| Compound | Symmetry | Functional | Calculated direct gap E_g,dir [eV] |
|---|---|---|---|
| MgCuP | P4/nmm | r²SCANh | 1.479 |